DFT results

1. orthorhombic LaSmZr2O7 (No. 74): DFT (r2SCAN) modulus of rigidity 93 GPa, Young's modulus E 236 GPa
2. rhombohedral CdZnTeS (No. 160), temperature: 300: Boltzmann equation in PET-MAD, on a structure that the potential relaxed and DFT didn't relative coherence contribution to the lattice thermal conductivity at 300 K (BTE, machine-learned potential) 0.56 %, Γ_4ph/Γ_total of heat-carrying modes (300 K, BTE, ML potential) 22.5 %, cutoff MFP giving half of the total lattice thermal conductivity at 300 K by the BTE with a machine-learned force field 140.2 nm, a-axis lattice thermal conductivity at 300 K (BTE, machine-learned potential) 11.32 W/(m K), lattice thermal conductivity along the b axis at 300 K from the Boltzmann transport equation with a machine-learning potential 11.32 W/(m K), c-axis lattice thermal conductivity at 300 K from the Boltzmann transport equation with a machine-learned potential 8.78 W/(m K)